Simulation summary

Bi4MnS7 (C2/m, no. 12), (001) slab, top layer S, then Bi, from the bulk band edges / DFT-r2SCAN / electron affinity (EA) 3.81 eV
low quartz (SiO2), Ga–Ga defect pair (Ga_Si–Ga_Si) / DFT-HSE06 (remark: the host may rearrange around Ga_Si–Ga_Si(+1)) / complex binding energy (Ga_Si[0] + Ga_Si[+] ⇌ (Ga_Si–Ga_Si)[+], isolated defects minus complex) 0.96 eV